formula; symmetry; system; functional; remark; result; measured
Hf2Zr2AuCu; C2/m, No. 12; -; PET-MAD-S 1.6 (machine-learned potential); -; volume 19.9 Å³ per atom; -
MoSeTe; R3m, No. 160; 2D sheet, 5L; PBE+D3(BJ); -; cleavage energy 0.70 J/m²; -
InGa2N3; P3m1, No. 156; -; DFT-LDA; -; "calculated widest gap near the Fermi level 0.534 eV; calculated gap between filled and empty levels 0.534 eV"; -
(11-20)-oriented ordered In0.5Al0.5As0.5Sb0.5 surface; R3m, No. 160; film thickness 4.3 Å; DFT (PBE); -; ionization energy 5.11 eV; -
ordered Mg0.5Zn0.5Se; P3m1, No. 156; -; PET-MAD-S 1.6 (machine-learned potential); -; volume 24.5 Å³ per atom; -
hcp Al; -; Al(i)^0, 48-atom supercell, elemental reference states; DFT (PBE); doubtful: it includes the strain energy of another functional's geometry; formation energy 2.68 eV; -
ZrTi2Si3O12; P1, No. 1; -; DFT (PBE); doubtful; electron effective mass 6.88 electron masses; -
Al2CS; P3m1; -; DFT (PBE); -; electron effective mass 0.39 electron masses; -
(110)-oriented ordered PtGe0.5Si0.5 surface; Pmc2_1, No. 26; film thickness 9.3 Å; revPBE; -; work function 4.66 eV; -
Ti2N2O; Cmc2_1, No. 36; -; MACE-MPA-0 (machine-learned potential); -; "shear modulus (Hill average) 25.73 GPa; Young's modulus (Hill average) 68.77 GPa; Poisson's ratio (Hill average) 0.337; longitudinal speed of sound in a polycrystal 6.158 km/s; transverse speed of sound in a polycrystal 3.057 km/s; elastic Debye temperature 398.3 K"; -
BeZnO2; P3m1, No. 156; Al(Zn), on 1 of 9 sublattice sites; DFT (PBEsol); -; "calculated widest gap near the Fermi level 2.139 eV; calculated gap between filled and empty levels 0.000 eV"; -
MgSnP2; P3m1, No. 156; C(P) (next to 1 Mg and 3 Sn), on 1 of 18 sublattice sites; DFT (PBE); doubtful: the moment doesn't fit the electron count, so bands are partly filled on this k-mesh; "net spin moment of the cell 0.528 μB; largest spin moment on one atom 0.037 μB"; -
Nb2AsP; Imm2; (010) surface, 6.9 Å film; DFT (PBEsol); -; density of states within about 0.2 eV of the Fermi level 0.607 states/eV per atom; -
Cd8Zn8SbSe11Te4; Fmm2; -; DFT-LDA; doubtful; largest spin moment on one atom 0.000 μB; -
ordered Sn0.125Ge0.625Si0.25; R3m, No. 160; -; DFT (r2SCAN); -; density of states within about 0.4 eV of the Fermi level 0.030 states/eV per atom; -
orthorhombic tridymite (SiO2); C222_1, No. 20; (110) surface, film thickness 4.4 Å; MACE-MPA-0 (machine-learned potential); -; surface energy 0.57 J/m²; SiO2 (amorphous): mean surface energy = 0.259 J/m² (296 K, surface in air, HF solution calorimetry)